a-HfO$_2$ (6.7 OH/nm²), reaction HfCl4 → HfCl3* + Cl* at a full inhibitor layer of phenylphosphonic acid (bound by PhPO3H2 + OH* → PC6H5O3* + H* + H2O; 3.3 per nm²), less one molecule per cell,, 1.19 nm² cell, gas at 10 Pa by transition-state theory on ωB97M-V//r2SCAN+rVV10 (remark: not checked against measurements; one patch of a glass that a learned potential made; with estimated vibrations) → log10 of the rate constant of the reaction from the adsorbed state in s⁻¹ (250 °C) 1.8
a-SiO$_2$ (4.1 OH/nm²), reaction O-H* + Mo(MeCp)(CO)2(NO) → O-Mo(CO)2(NO)* + MeCpH (Mo(MeCp)(CO)2(NO) = dicarbonyl(methylcyclopentadienyl)(nitrosyl)molybdenum) at a full inhibitor layer of (dimethylamino)trimethylsilane (bound by SiMe3(NMe2) + H* → SiC3H9* + C2H7N; 2.8 per nm²), 1.45 nm² cell, gas at 10 Pa by transition-state theory on optB88-vdW//r2SCAN+rVV10 (remark: not checked against measurements; a higher saddle may lie on the way; a structure isn't fully relaxed; from a constrained structure, not a true saddle; one patch of a glass that a learned potential made; the slab has a lower form; with estimated vibrations) → log10 of the rate constant of the reaction from the adsorbed state in s⁻¹ (250 °C) -21.5